Simulation summary

## FMoSb (P-6m2, no. 187), in the MoAsF lattice
LDA results
near-Fermi-level density of states (DOS, window half-width ≈ 0.2 eV): 0.831 states/eV per atom
spin polarization near the Fermi level: 21.41 %
largest local spin magnetic moment μ_spin: 0.532 μ_B

## TaReS2Se2 (P3m1)
TPSS results
near-Fermi-level density of states (DOS, window half-width ≈ 0.2 eV): 0.732 states/eV per atom

## LaTe6Y (Amm2, no. 38), under biaxial strain of -0.5% in the (001) plane
LDA results
near-Fermi-level density of states (DOS, window half-width ≈ 0.2 eV): 0.261 states/eV per atom
strain energy per atom: 0.570 meV/atom
avg. in-plane stress (+ = tension): -0.796 GPa

## epsilon-Fe2N-type CW2
PBEsol results
near-Fermi-level density of states (DOS, window half-width ≈ 0.2 eV): 0.568 states/eV per atom

## InBAsSb (Pmm2)
LDA results
near-Fermi-level density of states (DOS, window half-width ≈ 0.2 eV): 0.452 states/eV per atom
mean Fermi speed: 6.358 10⁵ m/s

## AlCCrNb (P6_3mc, no. 186)
PBE results
near-Fermi-level density of states (DOS, window half-width ≈ 0.2 eV): 0.564 states/eV per atom

## Ge2Si3Sn (P3m1, no. 156), under biaxial strain of +1.2% in the (10-10) plane
PBE results
near-Fermi-level density of states (DOS, window half-width ≈ 0.2 eV): 0.086 states/eV per atom
strain energy per atom: 2.892 meV/atom
avg. in-plane stress (+ = tension): 1.544 GPa

## PdGeO2 (R-3m)
vdW-DF-cx results
near-Fermi-level density of states (DOS, window half-width ≈ 0.2 eV): 0.620 states/eV per atom
mean Fermi speed: 2.472 10⁵ m/s

## NbO2 (I41/amd)
r²SCAN results
near-Fermi-level density of states (DOS, window half-width ≈ 0.2 eV): 0.238 states/eV per atom

## C54-Si2Ti, under biaxial strain of +2.4% in the (001) plane, other dimensions fixed
PBE results
near-Fermi-level density of states (DOS, window half-width ≈ 0.2 eV): 0.378 states/eV per atom
strain energy per atom: 15.72 meV/atom
avg. in-plane stress (+ = tension): 6.885 GPa

## Al6TiW (P4/mmm, no. 123), under biaxial strain of -2.4% in the (001) plane
r²SCAN results
near-Fermi-level density of states (DOS, window half-width ≈ 0.2 eV): 0.236 states/eV per atom
strain energy per atom: 19.85 meV/atom
avg. in-plane stress (+ = tension): -9.016 GPa

## AgHO6P2 (R32, no. 155)
PBEsol results
remark: doubtful
near-Fermi-level density of states (DOS, window half-width ≈ 0.2 eV): 0.100 states/eV per atom

## BCMo2 (I-4m2, no. 119), under biaxial strain of +2% in the (001) plane
TPSS results
near-Fermi-level density of states (DOS, window half-width ≈ 0.2 eV): 0.471 states/eV per atom

## Ag6AuPd (P4/mmm, no. 123), under biaxial strain of -0.8% in the (001) plane
LDA results
near-Fermi-level density of states (DOS, window half-width ≈ 0.2 eV): 0.228 states/eV per atom

## Nb3Si4Zr (Pmm2, no. 25)
PBE results
near-Fermi-level density of states (DOS, window half-width ≈ 0.2 eV): 0.484 states/eV per atom

## Hf2Se3Te3Zr (P3m1, no. 156), under biaxial strain of +1% in the (0001) plane
LDA results
near-Fermi-level density of states (DOS, window half-width ≈ 0.2 eV): 0.227 states/eV per atom

## C2CuN2S2 (P-1, no. 2)
r²SCAN+D4 results
near-Fermi-level density of states (DOS, window half-width ≈ 0.2 eV): 0.225 states/eV per atom

## NbSTe (P-6m2)
LDA results
near-Fermi-level density of states (DOS, window half-width ≈ 0.2 eV): 1.133 states/eV per atom

## CsCl-type CoZr
PBE results
near-Fermi-level density of states (DOS, window half-width ≈ 0.2 eV): 0.871 states/eV per atom
mean Fermi speed: 3.943 10⁵ m/s
spin polarization near the Fermi level: 26.61 %
largest local spin magnetic moment μ_spin: 1.048 μ_B

## C3Mo3Sn2Zr2 (P3m1, no. 156), P = 12 GPa
LDA results
near-Fermi-level density of states (DOS, window half-width ≈ 0.2 eV): 0.617 states/eV per atom

## Br3La3Sc (Pm-3m, no. 221), in the La3GaBr3 lattice
PBE results
near-Fermi-level density of states (DOS, window half-width ≈ 0.2 eV): 1.302 states/eV per atom

## NW (C2/m, no. 12)
RPBE results
near-Fermi-level density of states (DOS, window half-width ≈ 0.2 eV): 0.198 states/eV per atom
mean Fermi speed: 5.889 10⁵ m/s

## CoCu (P6_3/mmc, no. 194)
LDA results
near-Fermi-level density of states (DOS, window half-width ≈ 0.2 eV): 1.047 states/eV per atom
mean Fermi speed: 3.067 10⁵ m/s
spin polarization near the Fermi level: -64.48 %
largest local spin magnetic moment μ_spin: 1.507 μ_B

## AgCd (P-6m2)
revPBE results
near-Fermi-level density of states (DOS, window half-width ≈ 0.2 eV): 0.320 states/eV per atom
mean Fermi speed: 12.61 10⁵ m/s
Voigt–Reuss–Hill shear modulus: 22.89 GPa
Young's modulus (Voigt–Reuss–Hill average): 61.86 GPa
C11: 90.98 GPa
C12: 59.06 GPa

## L10 PtZn, under biaxial strain of -2.4% in the (001) plane
PBEsol results
near-Fermi-level density of states (DOS, window half-width ≈ 0.2 eV): 0.234 states/eV per atom
mean Fermi speed: 11.43 10⁵ m/s
avg. in-plane stress (+ = tension): -5.455 GPa

## IrMgP2 (R3m, no. 160)
revPBE results
near-Fermi-level density of states (DOS, window half-width ≈ 0.2 eV): 0.492 states/eV per atom
mean Fermi speed: 5.045 10⁵ m/s

## Ge5Nb2Ta2W (R-3m, no. 166)
PW91 results
near-Fermi-level density of states (DOS, window half-width ≈ 0.2 eV): 0.719 states/eV per atom

## L12 AuCu3
PBE results
near-Fermi-level density of states (DOS, window half-width ≈ 0.2 eV): 0.296 states/eV per atom
mean Fermi speed: 8.376 10⁵ m/s

## Hf2N3Nb (Immm, no. 71)
WC results
near-Fermi-level density of states (DOS, window half-width ≈ 0.2 eV): 0.315 states/eV per atom

## PdPtSi (P-62m, no. 189), under biaxial strain of -0.5% in the (0001) plane
r²SCAN+SOC results
near-Fermi-level density of states (DOS, window half-width ≈ 0.2 eV): 0.176 states/eV per atom
strain energy per atom: 0.535 meV/atom
avg. in-plane stress (+ = tension): -1.248 GPa

## BiBrMg2 (R-3m, no. 166)
PBE results
near-Fermi-level density of states (DOS, window half-width ≈ 0.2 eV): 0.142 states/eV per atom

## CdPbSe2 (P-6m2, no. 187)
PBE+D3(BJ) results
remark: doubtful
near-Fermi-level density of states (DOS, window half-width ≈ 0.2 eV): 0.035 states/eV per atom